Computed values

When tetragonal InAlAg2La (P4/mmm) (SL with (m, n) = (2, 2)) is calculated with r2SCAN, the density is 7.140 g/cm^3, the mean NN distance is 2.815 Å, the lattice constant a is 4.613 Å, the c-axis lattice parameter is 10.85 Å, the mean separation ⟨d⟩ between aluminum and its 5 closest neighbors is 2.616 Å and the mean separation ⟨d⟩ between indium and its 5 closest neighbors is 2.754 Å.